1. the gas-phase dissociative ionization e⁻ + AlCl(OH2) → Al(OH2) + Cl⁺ + 2 e⁻: ωB97M-V//ωB97X-D3(BJ) (remark: not checked against measurements; a structure keeps a stray imaginary mode) thermodynamic threshold (T = 0 K) 18.29 eV
2. bare Cu(111) slab, reaction [C8H17S]* + Hf(NMe2)4 → NMe2* + [C8H17S]Hf(NMe2)3 (Hf(NMe2)4 = tetrakis(dimethylamido)hafnium) at a full inhibitor layer of 1-octanethiol (bound by OctSH → C8H17S* + ½ H2; 6.1 per nm²), A = 1.48 nm², P = 10 Pa: transition-state theory on optB88-vdW//r2SCAN+rVV10 (remark: not checked against measurements; a surface atom is drawn up, over an unknown barrier; an inhibitor lifts off the surface, over an unknown barrier; from a constrained structure, not a true saddle; the final products' energy is unknown; with estimated vibrations) common logarithm of the net per-site reaction rate in s⁻¹ at 150 °C, competition from other reactions ignored -43.7, common logarithm of the net per-site reaction rate in s⁻¹ at 250 °C, competition from other reactions ignored -36.4, common logarithm of the net per-site reaction rate in s⁻¹ at 350 °C, competition from other reactions ignored -31.4
3. the aqueous cleavage of the Si-N bond of Si(NH2)3-NHCH3 (a cluster model of SiCN) by acid hydrolysis with H3O⁺, 3 further explicit waters, etchant at 1 mol/L, associative path: ωB97M-V/SMD//B3LYP-D4 (remark: this method missed its lab check; the change with temperature is unreliable; probably overstates the barrier, as another protonated group would leave first; ωB97M-V's Si-N barriers are far below those from measured etch rates) overall free-energy barrier ΔG‡ (80 °C, largest climb from the reactants or any earlier minimum) 41.0 kJ/mol, log10 of the per-bond transition state theory rate in s⁻¹ at 80 °C in 1 M etchant 6.8, overall free-energy barrier ΔG‡ (160 °C, largest climb from the reactants or any earlier minimum) 40.2 kJ/mol, log10 of the per-bond transition state theory rate in s⁻¹ at 160 °C in 1 M etchant 8.1
4. Sc/Ta co-doped orthorhombic Pbcn Hf₀.₅Zr₀.₅O₂ with 12.5% Sc and 12.5% Ta on the cation sites, unstressed, disorder represented by a single Hf₁₂Zr₁₂Sc₄Ta₄O₆₄ quasirandom cell: GGA-PBEsol (remark: not checked against measurements) shortest pseudocubic lattice parameter 4.900 Å, intermediate pseudocubic lattice constant 5.187 Å, max(a_pc, b_pc, c_pc) 5.699 Å
5. a-InGaZnO (In:Ga:Zn = 1:1:4), Zn atom (bonded to 4 O at 1.95 to 2.05 Å), sample 1, generated by quenching, no defect introduced: HSE06 on r2SCAN geometries (remark: such values missed their lab check; a learned potential made the glass) nuclear quadrupole coupling constant C_Q of ⁶⁷Zn 19.0 MHz
6. Ru(0001) (clean surface), Si atom (in SiH; bonded to H, and to 3 Ru of the surface) of the adsorbed product of the step SiH3(NiPr2) → SiH3* + NiPr2*, areal coverage of 0.99 per square nanometer: PBEsol ΔSCF on r2SCAN+rVV10 geometries (remark: not checked against measurements; the product may have lower forms) Si 2p3/2 CLS (reference: Si bonded to 3 H and N in SiH₃(NiPr₂) gas, WF of the adsorbate-free surface added) -1.33 eV
7. sublimation 1/2 Ga2(C4H7O3)2(Me)4(s) → GaC6H13O3(g) (C4H7O3 has SMILES COC(=O)C(C)[O-]), P21/c phase, molecular solid, 2 formula units in each primitive cell: r2SCAN-D4//rev-vdW-DF2 (remark: the same calculation in rev-vdW-DF2 missed its lab check on differences between like compounds) sublimation energy at 0 K without ZPE 130.1 kJ/mol, latent heat of sublimation at 298 K 122.8 kJ/mol
8. β-Si₃N₄(0001) slab terminated by 6.0 NH₂ and 6.0 NH per square nanometer of surface, Si atom (in C2H7NSi; bonded to H and N, and to 2 N of the surface) of the adsorbed product of the step N-H* + N-SiH(NMe2)2* → (N)2SiH(NMe2)* + HNMe2 (earlier: SiH(NMe2)3 binds at N-H and loses NMe2 as HNMe2), areal coverage of 0.67 per square nanometer: r2SCAN ΔSCF on r2SCAN+rVV10 geometries (remark: not checked against measurements; the product may have lower forms) core-level Si 2p3/2 binding-energy shift (relative to Si bonded to H and 3 N in gaseous SiH(NMe2)3) -1.33 eV, initial-state part of the Si 2p3/2 shift (relative to Si bonded to H and 3 N in gaseous SiH(NMe2)3) -0.17 eV, final-state (screening) part of the Si 2p3/2 shift (relative to Si bonded to H and 3 N in gaseous SiH(NMe2)3) -1.16 eV
9. surface reaction NH_ad → H_ad + N_ad on Mo(110) in the presence of 7.1 coadsorbed NH per nm², A = 1.12 nm²: r2SCAN+rVV10//rev-vdW-DF2 (remark: the same calculation in rev-vdW-DF2 missed its lab check on clean surfaces' barriers; the layer rearranges into a higher form than its reference, and a lower one may exist; the layer has a lower arrangement that the search missed; the search may have missed a lower arrangement of the layer) E_a from the adsorbed reactant 1.20 eV
10. amorphous SiBCN containing 8 atomic percent hydrogen (modeled as Si₂₈B₂₄N₅₄C₈H₁₀), one N2 molecule, bottleneck of one supercell, Si5B2N7 ring, centered 1.59 Å from the nearest atom of the pristine host, shortest guest–host distance 1.93 Å for N···H: transition-state theory on r2SCAN+rVV10 (remark: not checked against measurements; the glass is a bond-switching model; for the intact gas, which may also react with the glass; uncertain by an order of magnitude or more; a real film may be far more permeable) log10(P in mol/m/s/Pa) for the given cell, dilute-gas regime, 25 °C -38.1, log10(P in mol/m/s/Pa) for the given cell, dilute-gas regime, 200 °C -29.7, log10(P in mol/m/s/Pa) for the given cell, dilute-gas regime, 400 °C -25.4
11. α-Al2O3 [R-3c], Ge on Al's site next to a vacancy of O, charge 0, spin 1/2, about C1 symmetry, nucleus: O with 3 Al at 1.84 to 1.97 Å and 1 Ge at 1.95 Å, 1.95 Å from the atom with the most spin: PBEsol on HSE06 geometries ¹⁷O isotropic hyperfine coupling constant -54.0 MHz, ¹⁷O axial hyperfine parameter b with A∥ = a + 2b -7.68 MHz, net spin within the atom's Voronoi cell 0.048 electrons
12. wurtzite AlN with Gd on 33.3% of the cation sites, (0001) film at -1% biaxial strain, one quasi-random Al32Gd16N48 cell: r2SCAN+rVV10 volume per cation site 25.18 Å^3, c/a 1.595, ū (cell-averaged internal parameter) 0.3849, mean biaxial stress (tension positive) -2.6 GPa
13. c-In₂O₃, Ni(In) defect, on In bonded to 6 O at 2.18 Å on average, magnetization 0 μB per cell at charge +1 and 1 μB per cell at charge 0: DD-r2SCAN (remark: a lower electronic state was found; the host also self-traps holes; such values missed their lab check) vertical photoluminescence energy for hole capture at charge 0 0.05 eV, vertical valence-band-to-defect transition energy, initial charge +1 2.39 eV
14. a-SiO₂ (4.1 OH/nm²), dichlorobis(cyclopentadienyl)hafnium adsorbed on a full inhibitor layer of (dimethylamino)trimethylsilane (bound by SiMe3(NMe2) + H* → SiC3H9* + C2H7N; 2.8 per nm²), supercell area of 1.45 nm²: rev-vdW-DF2//r2SCAN+rVV10 (remark: not checked against measurements; one patch of a glass that a learned potential made; the slab has a lower form) molecular adsorption energy (negative if bound) -0.55 eV
15. the transition state of the gas-phase protolysis RhCl(CO)2 + H2O2 → Rh(OOH)(CO)2 + HCl, singlet path: ωB97X-D3(BJ) length of the forming H–Cl bond 1.31 Å, forming-bond H-Cl Mayer BO 0.89
16. Co(0001) (clean surface), surface Co atom (bonded to 9 Co, and to Cl of the adsorbate; 0.1 Å above the adsorbate-free surface's top heavy atom; one of 3 alike) beside reacted HCl (split into Cl (on Co) and H (on Co)), areal coverage of 1.19 per square nanometer: r2SCAN on r2SCAN+rVV10 geometries (remark: other products may be lower) ground-state Bader charge of Co 0.12 e, q_Bader(Co) with the core hole (hole charge included) 0.00 e, local spin moment m_s(Co) in the ground state 1.84 Bohr magnetons, local spin magnetic moment on Co in the core-hole state 0.52 Bohr magnetons
17. a-InGaZnO₄ at a low density of 5.24 g/cm³, Ga atom (with a share of the trapped electrons; neighbours O at 1.87, 1.88 and 1.92 Å; nearest metal Ga at 2.57 Å; 1.5 Å from the defect) at an O vacancy (charge 0; the missing O was bonded to 2 Ga and 2 Zn; nearest metals Ga at 1.5 Å, Ga at 1.6 Å, Zn at 2.5 Å, Zn at 3.3 Å and Zn at 3.6 Å): HSE06 on r2SCAN geometries (remark: such values missed their lab check; a learned potential made the glass) C_Q(⁷¹Ga) 21.6 MHz, electric field gradient asymmetry parameter 0.70
18. (111) SrF₂ surface, reaction Sr* + F* + CH4(g) → Sr(CH3)* + HF(g) at a top Sr atom (originally bonded to 7 F), cell area 1.29 nm²: HSE06-D3(BJ)//r2SCAN+rVV10 (remark: not checked against measurements) reaction energy for uptake of the ligand 3.06 eV
19. aqueous conversion of [Ni(C2H7NO)(H2O)4]²⁺ (octahedral, triplet, ligand bound by 1 alcohol OH and 1 amine N, protonated at coordinated alcohol O) to [Ni(C2H7NO)(H2O)5]²⁺ (octahedral, triplet, ligand bound by 1 amine N, protonated at alcohol O), balanced by liquid water; ligand, in any protonation state: ethanolamine: ωB97M-V/SMD//B3LYP-D4 with 12 explicit outer waters and a learned potential's vibrations (remark: not checked against measurements; unsure by about 10 kJ/mol) standard Gibbs energy change at 25 °C 23.0 kJ/mol
20. an isolated pair of neutral Be and Si atoms, lowest electronic state found, relative to the separate atoms: scalar-relativistic r2SCAN (remark: not checked against measurements) pair potential V(r) at r = 2 Å -1.797 eV
21. SiFCH₃(ads) → SiCH₃(ads) + F(ads) on Si-terminated TaSi₂(101̄2): r2SCAN+rVV10//rev-vdW-DF2 (remark: not checked against measurements) reaction energy with each species adsorbed separately -0.30 eV
22. excess In atom dissolved in methylated organosilicate (SiCOH), one –CH3 per Si, q = 0, average of the lowest-energy sites of the cells: r2SCAN+rVV10 on r2SCAN geometries (remark: not checked against measurements; the glass is a bond-switching model) incorporation energy with respect to bulk In 2.06 eV, E_sol (ref. free In atom) -0.58 eV
23. gas-phase reaction Mg(SMe)2 → Mg(SMe) + SMe: r2SCAN-D4//PBE0-D3(BJ) (remark: not checked against measurements) DH_298 (bond dissociation enthalpy) 293.1 kJ/mol
24. AlEt3 adsorbed on hydroxylated rutile SnO2(110), with 4.7 terminal OH and 4.7 bridging OH per nm², coverage 0.78 per nm², intact: RPBE-D3//r2SCAN+rVV10 (remark: not checked against measurements; the gap nearly closes, so it's sensitive to the cell and method; depends on the slab's thickness; counts from the monomer, though the vapour can be largely dimers; at best metastable, as a reacted form is lower in r2SCAN+rVV10) adsorption energy, defined as E(adsorbate/surface) − E(surface) − E(free adsorbate) -1.25 eV
25. the Si vacancy on Sc/Si-terminated CrB-type ScSi(010), ideal cut, lowest-energy termination: r²SCAN (remark: not checked against measurements; uses lower magnetic states in which it wasn't relaxed) jump attempt frequency across [001] in Vineyard's harmonic transition state theory 75 THz, modulus of the imaginary normal-mode frequency at the saddle-point configuration, across [001] 3.2 THz
26. In-Zn-O in the amorphous phase (In:Zn at. ratio 1:3), In atom (bonded to 6 O; 2.81 Å from the defect) at an O vacancy holding two H (charge +2; as one H on metal and a hydroxyl; the missing O was bonded to 2 In and 2 Zn; nearest metals Zn at 1.8 Å, Zn at 2.3 Å, In at 2.5 Å, In at 2.6 Å and Zn at 2.8 Å): HSE06 on r2SCAN geometries (remark: such values missed their lab check, which had only other elements; a learned potential made the glass) ¹¹⁵In nuclear quadrupole coupling constant (C_Q) -208 MHz
27. a bilayer of H-WSTe (S-W-Te from the bottom) on WSe2 midway between AbA BaB and AbA CbC stacking, sites lettered from the bottom, anions in capitals, strained to a common lattice: DFT-LDA (remark: not checked against measurements) relative energy with respect to AbA BaB stacking 25.21 meV per unit cell, interlayer separation measured between the facing planes of atoms 3.118 Å, electrostatic potential jump from the vacuum below to the vacuum above 1298.3 mV
28. unmodified gold (111), ordered monolayer of the thiol C11H24S (R-SH → RS* + ½ H2, R = undecyl), packing density 3.92 molecules/nm², 2 per supercell: rev-vdW-DF2 (remark: this kind of calculation missed its lab check; without the metal adatoms that real thiolates bind; such tilts were far too large; without the herringbone reconstruction) average angle between the molecular tails and the surface normal 47.5 degrees
29. Zr3Al [Pm-3m], interstitial N: r²SCAN (remark: not checked against measurements) formation energy relative to the most stable N site in the extreme Zr-rich limit, where a native defect has zero formation energy 0.00 eV, formation energy relative to the most stable N site in the extreme Al-rich limit, where a native defect has zero formation energy 0.00 eV, formation energy above that of the most favorable N site, for chemical potentials at the middle of their allowed range 0.00 eV
30. Zr in place of one Al atom 4.4 Å below the Al/Ir-terminated IrAl(110) surface: r2SCAN+rVV10 on rescaled rev-vdW-DF2 geometries (remark: the same calculation in rev-vdW-DF2 missed its lab check on pure metals) ΔE_sub (Zr from Zr(s), Al to Al(s)) 0.86 eV
31. Ge–Ge oxidation in Ge(GeH₃)₂(OH)–GeH₃ (Ge cluster model) by HO₂⁻(aq), +3 explicit H₂O, c(etchant) = 1 mol/L, stepwise oxidation, alternative to the most favorable path found: LC-ωPBE-D3(BJ)/SMD//B3LYP-D4 (remark: this method missed its lab check; rough, as a constrained structure stands in for a saddle; ωB97M-V's barriers for Ge and SiGe are far above those from measured etch rates) overall free-energy barrier ΔG‡ (25 °C, largest climb from the reactants or any earlier minimum) 109.3 kJ/mol
32. initially bare RuAl(110), after adsorbing 1.0 Br per nm², 1.00 nm² cell: r2SCAN+rVV10 (remark: from a provisional projection; r2SCAN+rVV10's magnetism here may be an artefact) ⟨ICOHP⟩ of intact Ru–Al back bonds, before modification, surface Ru sites taking up 1 added Br -1.94 eV, ICOHP_avg,after of retained Ru–Al back bonds for surface Ru coordinated by 1 added Br -1.82 eV